Calculated properties

Task: estimate the HSE06 result for Si on Hf's site next to a vacancy of Hf in HfSiO4 [I41/amd] (charge 0, spin 1, about C1 symmetry, nucleus: O with 1 Si at 1.62 Å and 2 Hf at 2.12 to 2.34 Å, 5.22 Å from the atom with the most spin).
Answer: net p spin on the atom (in its PAW sphere) 0.025 electrons

Q: What does ωB97M-V/SMD//B3LYP-D4 give for the aqueous oxidation of the Ge-H bond of Ge(GeH3)3-H (a cluster model of germanium) by H2O2 with F⁻ (3 extra explicit H2O, preassociated etchant at 1 mol/L, concerted oxidation) (remark: this method missed its lab check)?
A: The electronic energy of the reactant complex relative to the separated reactants is -28.9 kJ/mol and the electronic energy of the product complex relative to the separated reactants is -387.9 kJ/mol.